Computed values

Compound  Symmetry  Functional  Reflectance at 450 nm [%]  Reflectance at 550 nm [%]  Reflectance at 633 nm [%]  Reflectance at 650 nm [%]
orthorhombic Mg2Ni2In  Immm  r2SCAN meta-GGA  48  54  57  57
tetragonal BaAl2Si2  I4/mmm  r2SCAN meta-GGA  55  54  55  55
orthorhombic BaPdSnSb  Cmcm  r2SCAN+rVV10  45  52  55  54
tetragonal Co4Pt  I4/m  r2SCAN meta-GGA  62  63  65  66
ScMnCo4  F-43m  r2SCAN meta-GGA  57  57  63  64
tetragonal HfZr3Fe4  P4/mmm  r2SCAN meta-GGA  50  54  54  55
La2IrAg  P21/m  r2SCAN meta-GGA  51  49  48  47
hexagonal Ba2Pd2SbAs  P-6m2  r2SCAN+rVV10  37  46  43  43